Compound; System; Method; Remark; Result
(2×1)-reconstructed Si(100) surface with each dimer atom capped by one H; "surface Si atom (bonded to 3 Si, and to Cu of the adsorbate; 0.1 Å below the adsorbate-free surface's top heavy atom) beside the adsorbed product of the step Si-H* + Cu(dmap)2 → Si-Cu(dmap)* + Hdmap (dmap = 1-dimethylamino-2-propoxo), 0.85 nm⁻² coverage"; r2SCAN ΔSCF on r2SCAN+rVV10 geometries; "its lab check passed, but had no case like this; the product may have lower forms"; "Si 2p3/2 core ionization energy (relative to the vacuum level of the surface with no adsorbate, calibrated using one experimental peak) 103.65 eV; ΔBE(Si 2p3/2) vs. the substrate peak -0.20 eV; Si 2p3/2 XPS shift due to initial-state effects, measured from the substrate's own peak -0.10 eV; screening component of the substrate-referenced silicon 2p3/2 binding-energy shift -0.10 eV"
amorphous Al₂O₃ with a surface OH density of 7.2 nm⁻²; "band of the Al-O stretch of OH bonded to Al (mixed with the antisymmetric Al-O stretch of OH bonded to three Al; the 3rd highest in wavenumber of 3 such; one mode per cell), cell area 1.1 nm²"; DFT-PBEsol; one small patch, and a learned potential made the glass; average length of the stretching bonds 1.814 Å
amorphous In-Ga oxide (In:Ga = 3:1); "In atom (neighbours O at 2.01, 2.12, 2.16 and 2.23 Å; H at 1.84 Å; nearest metal In at 3.29 Å; 1.84 Å from the defect) at an O vacancy holding two H (charge 0; as two H on metals; the missing O was bonded to 4 In; nearest metals In at 2.2 Å, In at 2.2 Å, In at 2.2 Å, In at 2.4 Å and In at 3.7 Å)"; HSE06 on r2SCAN geometries; "such values missed their lab check, which had only other elements; a learned potential made the glass"; "¹¹⁵In quadrupolar coupling constant C_Q -196 MHz; asymmetry parameter of the nuclear quadrupole interaction 0.63"
wurtzite gallium(III) nitride; substitutional magnesium on the gallium site paired with substitutional indium on the gallium site, charge 0, spin 1/2, about C1 symmetry, nucleus: N with 3 Ga at 1.91 Å and 1 Mg at 2.05 Å, with the most spin; PBEsol on HSE06 geometries; "may not be the lowest state of this charge; the cell is far too small for this state; not a gapped ground state in this method; sensitive to the k-mesh"; "¹⁴N Fermi contact hyperfine constant 1.14 MHz; ¹⁴N anisotropic hyperfine constant b (A∥ = a + 2b) 2.33 MHz; e²Qq/h (¹⁴N) -1.63 MHz; ∫(ρ↑ − ρ↓) dV over the atom's Voronoi cell 0.051 electrons"
In-Ga-O in the amorphous phase (In:Ga at. ratio 1:2); "O atom (bonded to 3 Ga; 2.90 Å from the defect) at an O vacancy (charge 0; the missing O was bonded to 3 Ga; nearest metals Ga at 1.6 Å, Ga at 1.7 Å, Ga at 2.3 Å, Ga at 2.9 Å and Ga at 3.1 Å)"; DFT-r2SCAN; "not checked against measurements; a learned potential made the glass; with the core hole its sign may differ"; "O 1s XPS binding energy shift (initial-state approximation) referenced to the mean of all O sites in the defect-free film 0.03 eV; initial-state O 1s core-level shift (CLS) from the same atom's binding energy in the pristine structure -0.07 eV"
m-phase HfO₂(010) film between TiN(001) contacts with 7.5 added oxygen atoms per square nanometer; "O atom (bonded to 1 H at 1.01 Å, 1 Ti at 2.05 Å and 2 Hf at 2.33 to 2.34 Å; bonded to the added H; 2.2 Å into the monoclinic HfO2(010) from the electrode's outer plane) at H on O's site (2.0 Å into the monoclinic HfO2(010) from the electrode's outer plane) in a stack"; LAK ΔSCF on r2SCAN geometries; "atoms' shifts narrowly missed their lab check; one small model of the interface; includes a wider rearrangement of the stack; atoms move off their sites; the shift's zero is unsure by a few tenths of an eV"; O 1s binding energy minus its mean over atoms 3 to 5.5 Å from the metal in monoclinic HfO₂(010) without the defect 0.48 eV
W(110) surface with a 1/2 ML (2×1) oxygen overlayer in threefold sites; "surface W atom (bonded to 2 O and 10 W, and to Cl of the adsorbate; 1.1 Å below the adsorbate-free surface's top heavy atom) beside reacted SiMe3Cl (split into C3H9Si (on O) and Cl (on W)), 0.88 nm⁻² coverage"; r2SCAN ΔSCF on r2SCAN+rVV10 geometries; "its lab check passed, but had no case like this; other products may be lower"; "E_B(W 4f7/2) (E_F = 0, calibrated to one experimental line) 31.86 eV; ΔBE(W 4f7/2) vs. the substrate peak 0.47 eV; W 4f7/2 XPS shift due to initial-state effects, measured from the substrate's own peak 0.59 eV; screening component of the substrate-referenced tungsten 4f7/2 binding-energy shift -0.12 eV"
rutile germania; substitutional manganese on the germanium site, charge 0, spin 3/2, about D2h symmetry, nucleus: Mn with 6 O at 1.88 to 1.91 Å, part of the defect and with the most spin; DD-PBE0 on HSE06 geometries; -; ∫(ρ↑ − ρ↓) dV over the atom's Voronoi cell 2.923 electrons
O vacancy near the amorphous HfO₂/amorphous In₂O₃ interface; z = 0.6 Å into a-In₂O₃ (z = 0 at interface 1), bonding neighbors: 1 Hf, 2 In; TASK; "one site in one model; a lower state of another sort isn't counted; a lower structure may be missing; the same calculation in HSE06 missed its lab check"; effective correlation energy U for defect charge q = +1 -0.78 eV
the reaction (CH3)3CNH2* → CH3C(CH2)(CH3)NH2* + H* on Ru(0001) precovered with 1.3 hfac per nm²; 1.59 nm² cell, hfac: hexafluoroacetylacetonate; harmonic transition-state theory on rev-vdW-DF2; "this method missed its lab check on clean surfaces' barriers; any barrier to entering the layer is left out; may be too fast, as any rise to the separated fragments isn't counted"; log10 of the unblocked reaction probability per gas-surface encounter at 300 °C (no blocking by the layer) 0.0
H in place of one Al atom in the top plane of the Al(111) surface; H sits at the side of the vacancy, whose formation is included; rev-vdW-DF2; this method missed its lab check on pure metals; "substitution energy of H for Al, H from gaseous ½ H₂, Al returned to solid Al 0.40 eV; ΔE_seg (this site minus the equivalent site at 4.7 Å depth) -0.50 eV"
HfO₂ in the tetragonal P42/nmc phase with 12.5% cerium substitution on the cation sublattice; ε_xx = ε_yy = 0% referred to the polar phase's (111) plane, this phase's own lowest-energy orientation, one SQS realization, Hf₂₈Ce₄O₆₄; DFT-PBEsol; "the same calculation in r2SCAN+rVV10 missed its lab check; the tetragonal cell is distorted, and is tetragonal only on average"; film energy relative to the polar orthorhombic phase (Pca2_1) film 37.2 meV per formula unit